Computed values

At the PBEsol level, the band of the O-H stretch of hydrogen-bonded OH bonded to Si (the highest in wavenumber of 3 such; one mode per cell) at the reacting site before the step O-H* + O-SiMe2(NMe2)* → (O)2SiMe2* + HNMe2 (earlier: SiMe2(NMe2)2 binds at O-H and loses NMe2 as HNMe2) on amorphous SiO₂ with a surface OH density of 4.1 nm⁻² (lateral cell size 1.5 nm²) (remark: not checked against measurements; one small patch, and a learned potential made the glass) shows an IR band intensity per simulation cell (electric field along the surface normal) of 38 km/mol.
At the rev-vdW-DF2 level, the band of the symmetric Si-H stretch of SiH2 bonded to two Si (one mode per cell) at the reacting site after the step Si2H6(g) → Si2H5* + H* (at an adatom and the nearest rest atom (bare Si and bare Si)) on clean Si(111)-2×2 with adatoms (1.5 nm² cell) (remark: not checked against measurements; the product may have lower forms) shows an IR band intensity per simulation cell (electric field along the surface normal) of 3.0 km/mol.